Simulation summary

bare wurtzite ZnO(101̄0), ordered monolayer of the thiol C6HF5S (R-SH → RS* + H*, R = pentafluorophenyl, H* on a surface anion), coverage 2.98 molecules nm⁻², 1 per surface cell | rev-vdW-DF2 (remark: not checked against measurements) | per-molecule reaction energy ΔE_r (from the uncoated surface and gaseous reactant, ΔE_r < 0 favorable) -2.25 eV | ΔE_rxn per unit area (vs uncoated surface + gas, negative if exothermic) -6.7 eV/nm²